Compound, Symmetry, System, Functional, Remark, Result
TaVGa2, "Amm2, #38", "(001) biaxial strain, ε∥ = +1.6%, ε⊥ = 0", r2SCAN+SOC, -, N(E) within ~0.2 eV of EF 0.325 states/eV per atom; mean Fermi speed 3.246 10⁵ m/s; E_strain 8.994 meV per atom; mean in-plane stress σ∥ (positive = tensile) 5.678 GPa
In3AlAs2Sb2, P3m1, +2% uniaxial strain along [0001], GAM, -, cell volume per atom 33.3 Å^3/atom
CaPbHf2O6, Imm2, -, SevenNet-0 (machine-learned potential), without LO-TO splitting, highest Γ-point phonon frequency 772 cm^-1
YTlPbI6, P312, -, BLYP, -, bulk modulus 10 GPa
BaTa2Se6, "P-31m, #162", -, GGA-PBEsol, without LO-TO splitting, highest Γ-point phonon frequency 229 cm^-1
Zr3PtSe8, P-3m1, -, rVV10, -, minimum optical phonon frequency ω_min at the Γ point (imaginary modes negative) 17.85 cm^-1
Cs4IF3, "Pm-3m, #221", -, MVS, -, electron effective mass m* 0.49 m0
HfTi4S3Se7, P3m1, on the lattice of HfSn4S3Se7, r2SCAN+D3(BJ), -, nearest-neighbor distance averaged over all atoms 2.574 angstrom; average Ti-site bond length (6 nearest neighbors) 2.569 angstrom
AgSnGaF6, "P312, #149", at p = 20 GPa, r²SCAN, -, volumetric mass density 6.381 g/cm3; nearest-neighbor distance averaged over all atoms 1.955 angstrom; minimum first-shell distance around Sn 2.270 angstrom; distance from Sn to its farthest first-shell neighbor 2.270 angstrom; relative volume variation -21.40 %
Ti6WO12, "R-3, #148", -, r²SCAN, -, minimum optical phonon frequency ω_min at the Γ point (imaginary modes negative) 128.9 cm^-1
Sr2Au, "Pnnm, #58", "(010) biaxial strain, ε∥ = +2.4%, ε⊥ = 0", r²SCAN, without LO-TO splitting, highest Γ-point phonon frequency 121 cm^-1
delta-WC, -, (11-20) plane strained biaxially by +3%, OFR2, -, N(E) within ~0.2 eV of EF 0.138 states/eV per atom; E_strain 48.64 meV per atom; mean in-plane stress σ∥ (positive = tensile) 24.55 GPa